hydroxyl-terminated monoclinic-phase HfO2(001) carrying 7.6 bridging OH groups per nm², after 3.8 OH groups per nm² were each replaced by one Cl, surface area of 1.05 nm² per cell by r2SCAN+rVV10 (remark: from a provisional projection) => average Cl–Hf ICOHP of added Cl bonded to 1 Hf -4.52 eV, mean ICOBI per Cl–Hf bond, added Cl with 1 Hf neighbors 0.71